Calculated properties

reaction Rh(Me-amd)(CO)* → Rh(Me-amd)* + CO* on Rh(111), Me-amd: N,N'-dimethylacetamidinate | r2SCAN+rVV10//rev-vdW-DF2 (remark: this method puts whole depositions too far uphill; the slab's lower magnetic state isn't used) | reaction energy (each species adsorbed separately): 0.64 eV
Ru(CH3C(CH2)C(CH2)CH2)(CO)3* → Ru(CO)3* + CH3C(CH2)C(CH2)CH2* on the Al-terminated RuAl(100) surface | r2SCAN+rVV10//rev-vdW-DF2 (remark: this method puts whole depositions too far uphill) | reaction energy (each species adsorbed separately): -1.25 eV
methylated a-SiO2 (SiOCH model) with 2.8 Si-CH3 and 1.4 OH per nm², reaction O-H* + Ru(EtCp)(dmpd) → O-Ru(EtCp)* + Hdmpd (Ru(EtCp)(dmpd) = (2,4-dimethylpentadienyl)(ethylcyclopentadienyl)ruthenium) at a full inhibitor layer of bis(dimethylamino)dimethylsilane (bound by SiMe2(NMe2)2 + H* → SiC4H12N* + C2H7N; 0.7 per nm²), 1.45 nm² of surface per supercell | ωB97M-V//r2SCAN+rVV10 (remark: not checked against measurements; one patch of a glass that a learned potential made; the slab may have a lower form) | reaction energy (from the separated reactants to the adsorbed products): 0.23 eV | reaction energy (from the separated reactants to the separated products): 1.67 eV
elementary step HN(CH3)2* + * → N(CH3)2* + H* on Ru(0001) | rev-vdW-DF2 (remark: not checked against measurements) | reaction energy (each species adsorbed separately): -0.22 eV
amorphous HfO2 surface bearing 6.7 OH groups per nm², reaction O-H* + Hf(NMe2)4 → O-Hf(NMe2)3* + HNMe2 (Hf(NMe2)4 = tetrakis(dimethylamido)hafnium) at a full inhibitor layer of acetylacetone (enol) (bound by Hacac + OH* → C5H7O2* + H2O; 3.3 per nm²), 1.19 nm² of surface per supercell | rev-vdW-DF2//r2SCAN+rVV10 (remark: not checked against measurements; a surface atom is drawn up, over an unknown barrier; one patch of a glass that a learned potential made) | reaction energy (from the separated reactants to the adsorbed products): 0.54 eV | reaction energy (from the separated reactants to the separated products): 0.59 eV
elementary step MoO(CH2CHCH2)* + * → Mo(CH2CHCH2)* + O* on Mo(321) | r2SCAN+rVV10//rev-vdW-DF2 (remark: this method puts whole depositions too far uphill) | reaction energy (each species adsorbed separately): -0.18 eV
C2H2* ⟶ CHC* + H* dissociation on the mixed Ru/Si-terminated (110) facet of RuSi (CsCl type) | rev-vdW-DF2 (remark: not checked against measurements) | reaction energy (each species adsorbed separately): 0.38 eV
bare (110) surface of rutile TiO2, etch step *TiBr + HBr(g) → *TiBr-Br + H (on 1 O) (HBr splitting its H-Br bond; once the site has reacted with 1 HBr), periodic surface cell, 1.15 nm² in area | RPBE//r2SCAN+rVV10 (remark: not checked against measurements; other bonds change too; sensitive to the slab's thickness; the product isn't quite the equation's) | reaction energy (from the separated reactants to the product): 0.32 eV
amorphous InGaZnO4 with 6.9 OH groups per square nanometer, reaction O-H* + O-AlMeCl* → (O)2AlCl* + CH4 (later ligand exchange; following O-H* + AlMe2Cl → O-AlMeCl* + CH4; the grafted Al is bonded to one O and one OH of the surface), slab model with a 1.16 nm² lateral cell | RPBE//r2SCAN+rVV10 (remark: not checked against measurements; one patch of a glass that a learned potential made) | reaction energy (to the separated products): -0.12 eV | reaction energy (to the separated products, at the best site found): -0.39 eV | reaction energy (to the adsorbed products, before desorption): 0.05 eV | desorption energy of the gaseous product: -0.16 eV
bare tungsten(110), reaction MoO2Cl2 → MoO2Cl* + Cl*, 1.13 nm² of surface per supercell | RPBE//r2SCAN+rVV10 (remark: not checked against measurements) | reaction energy (from the separated reactants to the adsorbed products, with the surface annealed): -3.40 eV
elementary step CH3CH2C* + * → CH3CHC* + H* on Ni(111) | r2SCAN+rVV10//rev-vdW-DF2 (remark: not checked against measurements) | reaction energy (each species adsorbed separately): 0.03 eV
reaction Ti(N(CH3)2)2Cl2* + H* → Ti(N(CH3)2)Cl2* + HN(CH3)2* on Al-terminated Al3Ti(110) | rev-vdW-DF2 (remark: this method puts whole depositions too far uphill) | reaction energy (each species adsorbed separately): 0.02 eV
the reaction CHCHCHCHCC* → CCHCHCHCC* + H* on Si-terminated tetragonal WSi2(112) | optB88-vdW//rev-vdW-DF2 (remark: not checked against measurements; the surface itself rearranges) | reaction energy (each species adsorbed separately): 0.03 eV
amorphous SiO2 with one OH group to six Si (modelled as Si36O75H6), reaction Si-O + HCl → Si-Cl + H-O of one molecule with one Si-O bond, lowest found in a search over such bonds | r2SCAN+rVV10 (remark: this method missed its lab check on reaction energies; the glass is a bond-switching model) | reaction energy (from the free gas and the empty glass, negative if favourable): -0.24 eV
Si(100)-(2×1), with one Cl on each dimer atom, etch step (*Ge)2(*SiCl)SiCl + Cl(g) → (*Ge)2SiCl2 + *SiCl• (Cl• breaking the Si-Si dimer bond; Ge in place of two of the site's Si neighbours), 1.18 nm² cell | RPBE//r2SCAN+rVV10 (remark: not checked against measurements; other bonds change too; without the halogen atom's spin-orbit coupling) | reaction energy (from the separated reactants to the product): -0.74 eV
the reaction Si3H8* + Cl* → SiH3SiH2SiH2* + HCl* on Si-terminated PtSi(011) (axes b < a < c) | r2SCAN+rVV10//rev-vdW-DF2 (remark: not checked against measurements) | reaction energy (each species adsorbed separately): 0.61 eV
the reaction OH* → H* + O* on Si-terminated Mo3Si(110) | rev-vdW-DF2 (remark: not checked against measurements) | reaction energy (each species adsorbed separately): 0.04 eV
amorphous Al2O3 surface bearing 7.2 OH groups per nm², reaction acetone → acetone* (bound by its C and its O), 1.11 nm² of surface per supercell | HSE06-D3(BJ)//r2SCAN+rVV10 (remark: not checked against measurements; one patch of a glass that a learned potential made; the slab has a lower form) | reaction energy (from the separated reactants to the adsorbed products, with the surface annealed): -0.81 eV
elementary step SiBr2* → SiBr* + Br* on Si-terminated MoSi2(10-11) (hexagonal phase) | r2SCAN+rVV10//rev-vdW-DF2 (remark: not checked against measurements; the surface itself rearranges) | reaction energy (each species adsorbed separately): -0.69 eV
amorphous Si3N4 with surface densities of 4.3 NH2 and 4.3 NH per nm², reaction [C4H11N]* + HfCl4 → [C4H11N]·HfCl4* at a full inhibitor layer of butylamine (bound by BuNH2 → C4H11N*; 1.7 per nm²), 1.16 nm² of surface per supercell | HSE06-D3(BJ)//r2SCAN+rVV10 (remark: not checked against measurements; its edge-sharing tetrahedra may be unusually reactive; one patch of a glass that a learned potential made; the reference layer relaxed to a lower form; the separated products may be too high; the slab has a lower form) | reaction energy (from the separated reactants to the separated products): 0.81 eV
*HCHO → *HCO + *H on Ir(111) predosed with fluorine to 13.6 atoms nm⁻², slab area 1.03 × 10⁻¹⁴ cm² per cell | rev-vdW-DF2 (remark: not checked against measurements) | reaction energy (each species adsorbed separately): -0.33 eV
amorphous Ta2O5 surface bearing 4.7 OH groups per nm², reaction O-H* + Hf(NMe2)4 → O-Hf(NMe2)3* + HNMe2 (Hf(NMe2)4 = tetrakis(dimethylamido)hafnium) at a full inhibitor layer of aniline (bound by aniline + OH* → C6H6N* + H2O; 3.9 per nm²), less one molecule per cell,, 1.27 nm² of surface per supercell | r2SCAN+rVV10 (remark: not checked against measurements; one patch of a glass that a learned potential made; the slab has a lower form) | reaction energy (from the separated reactants to the adsorbed products): -1.88 eV | reaction energy (from the separated reactants to the separated products): -1.37 eV
bare platinum(111), reaction MoO2Cl2 → MoO2Cl* + Cl* at a full inhibitor layer of 3-hexyne (bound by hexyne → C6H9* + ½ H2; 3.0 per nm²), less one molecule per cell,, 1.67 nm² of surface per supercell | r2SCAN+rVV10 (remark: not checked against measurements) | reaction energy (from the separated reactants to the adsorbed products): -1.60 eV
bare cobalt(0001), reaction AlMe2(OiPr) → AlCH3* + CH3* + C3H7O* (in which further bonds part too; AlMe2(OiPr) = isopropoxodimethylaluminium), 0.84 nm² of surface per supercell | RPBE//r2SCAN+rVV10 (remark: not checked against measurements; other bonds change too) | reaction energy (from the separated reactants to the adsorbed products): 0.12 eV